First-principles data

DFT-LDA predicts that the (0 0 1) face of Ba$_{2}$AuO$_{4}$ (space group I4/mmm, no. 139) (slab thickness = 19.3 Å) (remark: doubtful: it includes the strain energy of another functional's geometry) has a γ$_{surf}$ of 0.66 J/m².
WC predicts that the (1 1 1) face of Cu3Au-type Pt$_{3}$Sn (slab thickness = 9.3 Å) (remark: doubtful: it includes the strain energy of another functional's geometry) has a γ$_{surf}$ of 1.48 J/m².
r2SCAN+D3(BJ)-ATM predicts that the (10$\bar{1}$0) face of ScIn$_{2}$N$_{3}$ (space group P$\bar{3}$m1, no. 164) (slab thickness = 8.5 Å) has a γ$_{surf}$ of 2.97 J/m².
r²SCAN gives the (1 1 0) face of B2 ScZn (space group Pm$\bar{3}$m, no. 221) (slab thickness = 11.7 Å) a γ$_{surf}$ of 1.44 J/m².
r2SCAN+D3(BJ) gives the (100) surface of Sc5SiS5 (space group C2/m) (5.5 Å film) a γ$_{surf}$ of 1.86 J/m².
r²SCAN gives the (11-20) surface of Hf2Ni3CuAl2 (space group P3m1) (8.2 Å film) a γ$_{surf}$ of 2.25 J/m².
HSE gives the (1 1 0) face of MnIrCoAl (space group F$\bar{4}$3m, no. 216) (slab thickness = 8.3 Å) (remark: doubtful: it includes the strain energy of another functional's geometry) a γ$_{surf}$ of 1.94 J/m².
r²SCAN predicts that the (0 1 0) face of Ta$_{2}$W$_{2}$C$_{3}$Si (space group C2/m, no. 12) (slab thickness = 6.1 Å) (remark: doubtful: it includes the strain energy of another functional's geometry) has a γ$_{surf}$ of 2.30 J/m².
r²SCAN predicts that the (010) surface of MgOsO4 (space group Cmmm) (9.7 Å film) has a γ$_{surf}$ of 0.87 J/m².
r²SCAN predicts that the (11$\bar{2}$0) face of Sc$_{2}$SnN (space group R$\bar{3}$m, no. 166) (slab thickness = 8.2 Å) has a γ$_{surf}$ of 1.49 J/m².
GGA-PBEsol predicts that the (110) surface of Ga2AsSb (space group Pmn21) (8.1 Å film) has a γ$_{surf}$ of 0.73 J/m².
PET-OMAD-S (machine-learned potential) predicts that the (0 1 0) face of ordered CaGa$_{1.5}$Al$_{0.5}$ (space group Cm, no. 8) (slab thickness = 6.7 Å) has a γ$_{surf}$ of 0.88 J/m².